| Compound | Symmetry | Case | Theory | Result | lab value |
|---|---|---|---|---|---|
| chalcopyrite CuBSe2 | I-42d | - | HSE06 | minimum site-exchange energy of two unlike atoms 2.57 eV | - |
| BaAl2Ge2 | Pnma, #62 | - | r2SCAN | bulk modulus 58 GPa | - |
| MgCdGe2P4 | I-4, #82 | - | r2SCAN, without spin-orbit coupling, over all directions | electron effective mass 0.39 m0 | - |
| YAu6Si2 | P4/mmm, #123 | - | r2SCAN | theoretical density 13.57 g/cc; energy relative to the most stable decomposition products 10 meV per atom; cohesive energy 4.14 eV atom⁻¹; density of states at the Fermi level 0.31 per eV per atom | - |
| LaAu6Ga4 | P-6m2, #187 | - | r2SCAN | theoretical band-gap energy 0.00 eV | - |
| InAl3Sb4 | P-43m | - | r2SCAN | E_form -0.26 eV atom⁻¹ | - |
| SrPdSi | P2_13, #198 | (201) slab | r2SCAN | E_surf 1.06 J m-2 | - |
| La5IrSe4 | I4/m, #87 | - | r2SCAN | bulk modulus 63 GPa | - |
| Pb2Bi2Te5 | P-3m1, #164 | - | r2SCAN+rVV10 | cell volume per atom 34.6 Å3/atom | - |
| M'-LuTaO4 | P2/c, #13 | - | an optimally tuned hybrid (PBE-based, with a spin-orbit correction) | theoretical Eg^dir − Eg (optimally tuned hybrid) 0.31 eV | - |
| dehydroxylated pyrophyllite (Al2Si4O11) | P-1, #2 | zinc substitutional on aluminum | the study of a defect in DD-RSH-CAM (in r2SCAN+rVV10's lattice) | EC − ED (DD-RSH-CAM) 6.56 eV; EA − E_VBM of the defect (DD-RSH-CAM) 4.33 eV; distance of the deepest charge transition level from the closer band edge, calculated with DD-RSH-CAM 4.33 eV | - |
| rutile SnO2 | P4_2/mnm, #136 | hydrogen interstitial defect | the study of a defect in DD-RSH-CAM (with r2SCAN's lattice and size correction) | H⁺ interstitial formation energy for EF at the top of the valence band (DD-RSH-CAM, chemical potential set by H2 gas) -3.11 eV | - |
| Mg3NiGa3 | C2/m, #12 | - | r2SCAN | theoretical density 4.53 g/cc; energy relative to the most stable decomposition products 33 meV per atom; cohesive energy 2.84 eV atom⁻¹; density of states at the Fermi level 0.33 per eV per atom | - |
| Hf27Zr26TaN54 | P-1, #2 | - | r2SCAN | theoretical density 10.59 g/cc; energy relative to the most stable decomposition products 55 meV per atom; cohesive energy 7.33 eV atom⁻¹; density of states at the Fermi level 0.31 per eV per atom | - |
| RbCeTe2 | R-3m | face: (0 0 1) | r2SCAN+rVV10, with faces that a learned potential relaxed and DFT didn't | nanoparticle formation energy ΔEf at a size of 5 nm, using slab models relaxed only with a machine-learned interatomic potential -1.533 eV atom⁻¹ | - |
| BaAg2GeS4 | I222 | no spin | r2SCAN | theoretical density 4.80 g/cc; cohesive energy 3.85 eV atom⁻¹ | BaAg2GeS4 (tetragonal, I-42m): density = 4.898 g/cm³ (calculated from X-ray cell) |